compound & symmetry & system & theory & remark & result \\
\hline
4H-silicon carbide & - & Si_C-H_i complex, on the hexagonal site of C, net spin 1 μB at charge 0 and 0 μB at charge -1, in a metastable form at charge -1 & HSE06 & one charge is never the lowest (negative U); such energies were too low in their lab check & vertical emission energy if radiative (electron capture at charge 0) 0.56 eV; vertical photoionization energy (electron release from charge -1) 2.16 eV; vertical emission energy if radiative (hole capture at charge -1) 0.98 eV; vertical photoionization energy (hole release from charge 0) 2.58 eV \\
GaN (gallium nitride) & - & Ge_Ga-V_N complex, net spin 0 μB at charge +2 and 1 μB at charge +1, in a metastable form at charge +1 & HSE06 & the pair isn't bound at some charges; such energies were too low in their lab check & vertical emission energy if radiative (electron capture at charge +2) 0.20 eV; vertical photoionization energy (electron release from charge +1) 1.72 eV; vertical emission energy if radiative (hole capture at charge +1) 1.49 eV; vertical photoionization energy (hole release from charge +2) 3.02 eV \\
rutile GeO2 & P42/mnm & Ru on Ge's site, net spin 3 μB at charge +1 and 2 μB at charge 0 & HSE06 & such energies were too low in their lab check & vertical emission energy if radiative (electron capture at charge +1) 2.16 eV; vertical photoionization energy (electron release from charge 0) 3.59 eV; vertical emission energy if radiative (hole capture at charge 0) 0.18 eV; vertical photoionization energy (hole release from charge +1) 1.61 eV \\
hexagonal lanthanum oxide & - & point defect C_La, net spin 1 μB at charge -4 and 0 μB at charge -5 & HSE06 & the same atoms are lower as another defect; an unsure charge correction; the host also self-traps holes; such energies were too low in their lab check & vertical emission energy if radiative (hole capture at charge -5) 3.32 eV \\